MS2 predicts that the Sc-Cu-Cd compound ScCu₄Cd (F4̄3m) has an E_form of -0.24 eV/atom.